Calculated properties

NpMo2O6 (P42/mnm) by r2SCAN+U → density of states at the Fermi level 0.19 per eV per atom
CeU3Np2S6 (C2/m) by r²SCAN → calculated E_gap 0.00 eV
Fr3P2Cl9 (P-3m1) by r2SCAN+rVV10 → P 3p orbital occupancy per atom 2.3, Cl 3p orbital occupancy per atom 5.4, occupied Cl 3p band centre relative to the VBM -3.02 eV
Zn2WO4 (C2/c) by HSE06 → calculated minimum direct band gap 1.91 eV, calculated fundamental gap including spin–orbit effects 1.82 eV
Li14Mn2Se9 (P-3) by r²SCAN → NN Mn–Se separation 2.52 Å, NN Li–Se separation 2.55 Å
SrSc4Cu5 (P4/mmm) by r²SCAN → calculated E_gap 0.00 eV
alpha-MgCl2 by HSE06 → calculated E_gap 6.97 eV [lab value: band gap = 9.2 eV]
Sc8Zr2In (C2/m) by r²SCAN → magnetic moment per atom 0.20 μB per atom